Calculated properties

* Fe2CoAl in Immm, (112)-oriented surface: r2SCAN adsorption energy of O by r2SCAN -0.988 eV
* Mn8Si2B3 in Pmmn, (001)-oriented surface: r2SCAN adsorption energy of O by r2SCAN -1.40 eV, adsorption energy of N by r2SCAN -1.21 eV, adsorption energy of N less that of O by r2SCAN 0.183 eV
* Heusler Fe2VSi, (110)-oriented surface: r2SCAN adsorption energy of O by r2SCAN -1.506 eV
* CsCl-type YRh, (110)-oriented surface: r2SCAN adsorption energy of O by r2SCAN -2.04 eV, adsorption energy of C by r2SCAN 1.54 eV, adsorption energy of C less that of O by r2SCAN 3.581 eV
* hcp Hf in P63/mmc: r2SCAN (remark: −4.03 eV and −3.24 eV on other faces) adsorption energy of O by r2SCAN -3.88 eV
* Ti2FeCoSb2 in R3m, (11-20)-oriented surface, slab: large: r2SCAN adsorption energy of O by r2SCAN -1.97 eV
* HoTiGe in P4/nmm, (001)-oriented surface, slab: large: r2SCAN adsorption energy of O by r2SCAN -1.608 eV
* SmFe4Co in P-6m2, (11-20)-oriented surface, slab: large: r2SCAN adsorption energy of O by r2SCAN -2.502 eV